According to rev-vdW-DF2//r2SCAN+rVV10, the reaction Zr* + 4 F* + 3 Hhfac(g) → Zr vacancy + ZrF(hfac)3(g) + 3 HF(g) at a top Zr atom (originally bonded to already come out onto the surface, 6.4 Å from its site, and has 6 F) on fluorinated (-111) surface of monoclinic ZrO$_{2}$ with 18.0 F atoms per nm² (with surface reconstruction, 1.33 nm² surface cell) (remark: r2SCAN+rVV10 missed its lab check on which materials etch; the surface has many rebuilt forms, and lower ones may exist; the surface is metastable, as it has a lower form) has an energy of the overall reaction per atom removed of 1.82 eV.
At the RPBE//r2SCAN+rVV10 level, the reaction Ga* + 3 F* + SiH4(g) → Ga vacancy + GaHF2(g) + SiH3F(g) at a top Ga atom (originally bonded to 3 F and 2 O) on surface-fluorinated β-Ga$_{2}$O$_{3}$(010), 11.6 F nm⁻² (surface area of 1.37 nm² per cell) (remark: r2SCAN+rVV10 missed its lab check on which materials etch; the surface is metastable, as it has a lower form) shows an energy of the overall reaction per atom removed of 1.46 eV.
At the HSE06-D3(BJ)//r2SCAN+rVV10 level, the reaction Al* + 3 F* + Zn(C2H5)2(g) → Al vacancy + AlF2(C2H5)(g) + ZnF(C2H5)(g) at a top Al atom (originally bonded to 3 O and 3 F) on fluorinated α-Al$_{2}$O$_{3}$(0001) with 15.3 F/nm² (surface area of 1.37 nm² per cell) (remark: r2SCAN+rVV10 missed its lab check on which materials etch) shows an energy of the overall reaction per atom removed of 5.12 eV.
According to rev-vdW-DF2//r2SCAN+rVV10, the etch reaction LaF3(s) + 3 HBr(g) → LaBr3(g) + 3 HF(g) of LaF$_{3}$(s) (P-3c1) (remark: only r2SCAN+rVV10 has a lab check's verdict) has an energy of the overall reaction per atom removed of 4.16 eV.
According to HSE06-D3(BJ)//r2SCAN+rVV10, the reaction Al* + 3 F* + pyridine(g) → AlF3(py)(g) (py = pyridine) at the added Al atom (originally bonded to 5 F) on α-AlF3(01-12) with one added AlF3 unit (1.92 nm² cell) (remark: not checked against measurements) has an energy of the overall reaction per atom removed of 1.25 eV.
At the r2SCAN+rVV10 level, the reaction Hf* + 4 F* + SiBr4(g) → Hf vacancy + HfF3Br(g) + SiFBr3(g) at a top Hf atom (originally bonded to 5 F and 1 O) on a-HfO$_{2}$ with an areal fluorine density of 6.7×10¹⁴ cm⁻² (surface area of 1.19 nm² per cell) (remark: this method missed its lab check on which materials etch; one patch of a glass that a learned potential made; the surface is metastable, as it has a lower form) shows an energy of the overall reaction per atom removed of 3.94 eV.
At the ωB97M-V//r2SCAN+rVV10 level, the reaction In* + 3 F* + 2 HNMe2(g) → In vacancy + InF(NMe2)2(g) + 2 HF(g) at a top In atom (originally bonded to 3 O and 3 F) on F-covered bixbyite In$_{2}$O$_{3}$(111) with 3.4 F atoms per nm² (surface area of 1.78 nm² per cell) (remark: r2SCAN+rVV10 missed its lab check on which materials etch) shows an energy of the overall reaction per atom removed of 7.63 eV.
At the HSE06-D3(BJ)//r2SCAN+rVV10 level, the reaction Ni* + 2 Cl* + Hacac(g) → NiCl(acac)(g) + HCl(g) at the added Ni atom (originally bonded to 4 Cl) on (10-14) surface of NiCl$_{2}$ with one extra NiCl$_{2}$ unit (surface area of 1.44 nm² per cell) (remark: r2SCAN+rVV10 missed its lab check on which materials etch) shows an energy of the overall reaction per atom removed of 1.20 eV.
According to HSE06-D3(BJ)//r2SCAN+rVV10, the reaction Mg* + 2 Cl* + 2 N2H4(g) → Mg vacancy + MgCl2(N2H4)2(g) at a top Mg atom (originally bonded to 5 Cl) on MgCl$_{2}$(10-14) surface (surface area of 1.56 nm² per cell) (remark: not checked against measurements) has an energy of the overall reaction per atom removed of 0.81 eV.
According to r2SCAN+rVV10, the reaction Zr* + 4 F* + 2 CO(g) → Zr vacancy + ZrF4(CO)2(g) at a top Zr atom (originally bonded to 6 F) on β-ZrF$_{4}$ (-111) facet (surface area of 1.80 nm² per cell) (remark: not checked against measurements) has an energy of the overall reaction per atom removed of 2.12 eV.
At the rev-vdW-DF2//r2SCAN+rVV10 level, the reaction In* + 3 F* + Hhfac(g) → In vacancy + InF2(hfac)(g) + HF(g) at a top In atom (originally bonded to 6 F) on InF$_{3}$(01-12) surface (surface area of 1.17 nm² per cell) (remark: r2SCAN+rVV10 missed its lab check on which materials etch) shows an energy of the overall reaction per atom removed of 3.65 eV.
According to HSE06-D3(BJ)//r2SCAN+rVV10, the etch reaction GaF3(s) + TMEDA(g) → GaF3(TMEDA)(g) (TMEDA = tetramethylethylenediamine) of GaF$_{3}$(s) (R-3c) (remark: only r2SCAN+rVV10 has a lab check's verdict) has an energy of the overall reaction per atom removed of 0.43 eV.
At the ωB97M-V//r2SCAN+rVV10 level, the reaction Hf* + 4 F* + 2 Hacnac(g) → Hf vacancy + HfF2(acnac)2(g) + 2 HF(g) (acnac = 4-iminopent-2-en-2-olate) at a top Hf atom (originally bonded to 6 F) on HfF$_{4}$(100) surface (surface area of 1.52 nm² per cell) (remark: r2SCAN+rVV10 missed its lab check on which materials etch) shows an energy of the overall reaction per atom removed of 3.30 eV.
At the r2SCAN+rVV10 level, the etch reaction HfF4(s) + 4 H2(g) → HfH4(g) + 4 HF(g) of bulk HfF4 (C2/c) shows an energy of the overall reaction per atom removed of 12.35 eV.
At the rev-vdW-DF2//r2SCAN+rVV10 level, the reaction Sn* + 4 F* + Al(CH3)3(g) → Sn vacancy + SnF3(CH3)(g) + AlF(CH3)2(g) at a top Sn atom (originally bonded to 6 F) on SnF4(001) (1.65 nm² cell) (remark: r2SCAN+rVV10 missed its lab check on which materials etch) shows an energy of the overall reaction per atom removed of 1.39 eV.
According to RPBE//r2SCAN+rVV10, the reaction Cu* + Hacnac(g) → Cu vacancy holding 1 H + Cu(acnac)(g) (acnac = 4-iminopent-2-en-2-olate) at a top Cu atom (originally bonded to 1 O) on clean Cu$_{2}$O(111) (surface area of 1.24 nm² per cell) (remark: r2SCAN+rVV10 missed its lab check on which materials etch; its electronic state is in doubt) has an energy of the overall reaction per atom removed of 0.98 eV.
At the ωB97M-V//r2SCAN+rVV10 level, the reaction Hf* + 4 F* + 2 CH4(g) → Hf vacancy + HfF2(CH3)2(g) + 2 HF(g) at a top Hf atom (originally bonded to 6 F) on amorphous HfOF$_{2}$ (surface area of 1.39 nm² per cell) (remark: r2SCAN+rVV10 missed its lab check on which materials etch; one site of one small amorphous model) shows an energy of the overall reaction per atom removed of 7.62 eV.
At the ωB97M-V//r2SCAN+rVV10 level, the etch reaction LiF(s) + NMe3(g) → LiF(NMe3)(g) of LiF(s) (Fm-3m) (remark: only r2SCAN+rVV10 has a lab check's verdict) shows an energy of the overall reaction per atom removed of 2.05 eV.
At the r2SCAN+rVV10 level, the reaction Al* + 3 F* + SiH4(g) → Al vacancy + AlHF2(g) + SiH3F(g) at a top Al atom (originally bonded to 4 F and 2 O) on amorphous AlOF (with surface reconstruction, 1.39 nm² surface cell) (remark: this method missed its lab check on which materials etch; one site of one small amorphous model) shows an energy of the overall reaction per atom removed of 6.05 eV.
At the rev-vdW-DF2//r2SCAN+rVV10 level, the reaction Ir* + Hhfac(g) → Ir(hfac)(g) + 0.5 H2(g) at the added Ir atom (originally bonded to 3 Ir) on Ir(111) with an adatom (surface area of 1.59 nm² per cell) (remark: not checked against measurements; its electronic state is in doubt) shows an energy of the overall reaction per atom removed of 3.39 eV.
According to HSE06-D3(BJ)//r2SCAN+rVV10, the etch reaction PdCl2(s) + 2 CO(g) → PdCl2(CO)2(g) of PdCl$_{2}$(s) (Pnnm) (remark: only r2SCAN+rVV10 has a lab check's verdict) has an energy of the overall reaction per atom removed of 0.03 eV.
According to ωB97M-V//r2SCAN+rVV10, the reaction Sc* + 3 F* + 2 Ga(NMe2)3(g) → Sc vacancy + ScF(NMe2)2(g) + 2 GaF(NMe2)2(g) at a top Sc atom (originally bonded to 5 F) on fivefold site of ScF$_{3}$(100) (surface area of 1.62 nm² per cell) (remark: r2SCAN+rVV10 missed its lab check on which materials etch; the vacancy's form may be peculiar to r2SCAN+rVV10) has an energy of the overall reaction per atom removed of 6.70 eV.
According to r2SCAN+rVV10, the etch reaction CuCl2(s) + 2 Hdmae(g) → Cu(dmae)2(g) + 2 HCl(g) (dmae = 2-dimethylaminoethoxide) of CuCl$_{2}$(s) (C2/m) has an energy of the overall reaction per atom removed of 1.89 eV.
At the r2SCAN+rVV10 level, the reaction Zn* + 2 F* + 2 H(Me2amd)(g) → Zn vacancy + Zn(Me2amd)2(g) + 2 HF(g) (Me2amd = N,N'-dimethylacetamidinate) at a top Zn atom (originally bonded to 4 F and 1 O) on fluorinated w-ZnO(10-10) (11.9 F/nm²) (surface area of 1.34 nm² per cell) (remark: this method missed its lab check on which materials etch; the surface is metastable, as it has a lower form) shows an energy of the overall reaction per atom removed of 2.69 eV.